Task: estimate the PBEsol result for In₉GaSnPb (Pmm2, No. 25).
Answer: volumetric mass density 7.739 g cm⁻³, mean nearest-neighbour (NN) spacing 3.164 angstrom, lattice parameter a 4.784 angstrom, b lattice parameter 5.041 angstrom, unit-cell edge length c 12.71 angstrom and average nearest-neighbor distance around Sn (CN = 12) 3.331 angstrom

Task: estimate the r2SCAN result for Ge₄Sn₅SiC₆ (Cm, No. 8).
Answer: volumetric mass density 6.021 g cm⁻³, mean nearest-neighbour (NN) spacing 1.942 angstrom, lattice parameter a 10.38 angstrom, b lattice parameter 7.201 angstrom, unit-cell edge length c 8.893 angstrom and interaxial angle β in the conventional cell 125.2 degrees

Task: estimate the HSE06 result for Fe₄Sb₄Se₃S (P1, No. 1).
Answer: volumetric mass density 7.869 g cm⁻³, mean nearest-neighbour (NN) spacing 2.359 angstrom, lattice parameter a 6.056 angstrom, b lattice parameter 6.100 angstrom, unit-cell edge length c 6.100 angstrom and average nearest-neighbor distance around Se (CN = 3) 2.321 angstrom

Q: What does r2SCAN give for Mg₄Pt₄Zn₃In (P4̄3m, No. 215)?
A: The volumetric mass density is 8.599 g cm⁻³, the mean nearest-neighbour (NN) spacing is 2.633 angstrom, the lattice parameter a is 6.123 angstrom, the average nearest-neighbor distance around In (CN = 4) is 2.707 angstrom and the average nearest-neighbor distance around Zn (CN = 4) is 2.633 angstrom.